C21Hf2Mo9W10 (No. 143), middle impurity pair by DFT-PBEsol → DOS within ~0.4 eV of E_F 0.315 states/eV per atom
Ir2AuTe4 (Fd-3m), neutral Ir vacancy, 56-atom cell by DFT-r2SCAN → DOS within ~0.4 eV of E_F 0.424 states/eV per atom
InNi2O4 (No. 141), H_O, 1 out of 16 by DFT-PBEsol → DOS within ~0.4 eV of E_F 0.434 states/eV per atom, spin polarization around the Fermi energy 51.86 %, cell spin magnetic moment 12.86 μ_B, maximum local spin moment 1.319 μ_B
GaSi2Y2 (No. 127) by DFT-HSE06 → DOS within ~0.4 eV of E_F 0.295 states/eV per atom
AuAgPd2In (Cm) by DFT-r2SCAN → DOS within ~0.4 eV of E_F 0.417 states/eV per atom
As2IrLaPd (No. 129), Sn_As (5-fold site), 1 out of 16 by optB88-vdW (remark: doubtful: the differences between the cells may be largely numerical noise or rounding) → DOS within ~0.4 eV of E_F 0.446 states/eV per atom
BaPtSr (No. 156), V_Ba[0], 27-atom supercell by DFT-HSE06 → DOS within ~0.4 eV of E_F 0.437 states/eV per atom
φ-AgIn2 by r2SCAN+rVV10 → DOS within ~0.4 eV of E_F 0.366 states/eV per atom
Ag2Ba4N (No. 11) by DFT-HSE06 → DOS within ~0.4 eV of E_F 0.563 states/eV per atom
IrPb (No. 63) by DFT-r2SCAN → DOS within ~0.4 eV of E_F 0.547 states/eV per atom
WRu3CoSi5 (P4mm), Cu substituting for Ru (next to 1 Co, 4 Ru, 8 Si and 1 W), 1 in 12 by DFT-PBEsol → DOS within ~0.4 eV of E_F 0.472 states/eV per atom
Mg5SrY4 (No. 123), V_Mg[0] (site 2 of 3), 40-atom supercell by DFT-HSE06 → DOS within ~0.4 eV of E_F 0.817 states/eV per atom
AuNi5Te8 (I-4m2), neutral Te vacancy (next to 4 Ni), 28-atom cell by DFT-HSE06 → DOS within ~0.4 eV of E_F 0.399 states/eV per atom
MnPt2Ta (No. 139), Hf_Ta, 1 out of 9 by HISS → DOS within ~0.4 eV of E_F 0.337 states/eV per atom, spin polarization around the Fermi energy -34.30 %, cell spin magnetic moment 31.9 μ_B, maximum local spin moment 4.129 μ_B
AlLa2Ru2 (No. 71) by DFT-HSE06 → DOS within ~0.4 eV of E_F 0.493 states/eV per atom
Sc3Pd12Sb (P4/mmm), neutral Pd vacancy (site 2 of 5), 32-atom cell by DFT-r2SCAN → DOS within ~0.4 eV of E_F 0.438 states/eV per atom
CoLa6Zn2 (No. 189), Co_i[0], 27-atom supercell by BEEF-vdW → DOS within ~0.4 eV of E_F 1.195 states/eV per atom
C4HfTa3 (No. 65), O_i[0], 32-atom supercell by DFT-PBEsol → DOS within ~0.4 eV of E_F 0.275 states/eV per atom
Ni5Sn (No. 155), Sn_Ni[0] (next to 10 Ni and 2 Sn), 24-atom supercell by DFT-r2SCAN → DOS within ~0.4 eV of E_F 1.045 states/eV per atom, spin polarization around the Fermi energy -29.85 %, maximum local spin moment 0.436 μ_B
Al2BaIn2Ir (No. 26) by DFT (LDA) → DOS within ~0.4 eV of E_F 0.319 states/eV per atom
A15 AuTi3, Pb_Ti, 1 out of 24 by MVS → DOS within ~0.4 eV of E_F 1.035 states/eV per atom
MgRh5Y4 (No. 123), Hf_Y (14-fold site), 1 out of 16 by r2SCAN+SOC → DOS within ~0.4 eV of E_F 0.406 states/eV per atom
CaNb2Ru3 (No. 123) by DFT-r2SCAN → DOS within ~0.4 eV of E_F 0.600 states/eV per atom, isotropic shear modulus μ (Hill approximation) 75.17 GPa, Young's modulus (Voigt–Reuss–Hill average) 191.3 GPa, elastic stiffness constant C11 302.2 GPa, elastic stiffness constant C12 87.65 GPa, elastic stiffness constant C13 73.01 GPa
In4N2PAs (P1), S substituting for N (site 1 of 2), 1 in 8 by DFT-PBEsol → DOS within ~0.4 eV of E_F 0.131 states/eV per atom
Y4SnPTe2 (P2/m), neutral P vacancy, 32-atom cell by DFT-PBEsol → DOS within ~0.4 eV of E_F 0.365 states/eV per atom
perovskite H3LiNi, O_H, 1 out of 24 by DFT-PBEsol → DOS within ~0.4 eV of E_F 0.161 states/eV per atom
Al2EuGe2 (No. 164) by DFT-HSE06 → DOS within ~0.4 eV of E_F 0.113 states/eV per atom, spin polarization around the Fermi energy 44.73 %, maximum local spin moment 6.925 μ_B
beta-B2Mo, Ag_Mo, 1 out of 8 by DFT-HSE06 → DOS within ~0.4 eV of E_F 0.232 states/eV per atom
FeCo6Pd2 (C2/m) by SCAN+rVV10 → DOS within ~0.4 eV of E_F 0.767 states/eV per atom, spin polarization around the Fermi energy -65.78 %, maximum local spin moment 3.071 μ_B
AgAs4Cu3Sr2 (No. 115) by DFT-HSE06 → DOS within ~0.4 eV of E_F 0.274 states/eV per atom
NiSb4SnTi10 (No. 5), Ti_Sb[0], 32-atom supercell by DFT-HSE06 → DOS within ~0.4 eV of E_F 0.647 states/eV per atom
L12 AgPt3 (No. 221), Pb_Ag, 25% Pb doping by DFT-HSE06 → DOS within ~0.4 eV of E_F 0.671 states/eV per atom